Simulation summary

With DFT-PBEsol, we obtain for Ge₂PbSi₃Sn₂ (Fmm2, orthorhombic) a mean distance from Pb to its 4 nearest neighbours of 2.739 Å.

With DFT-PBEsol, we obtain for Pb3SiGe2Sn2 (Fmm2) a mean distance from Pb to its 4 nearest neighbours of 2.810 Å.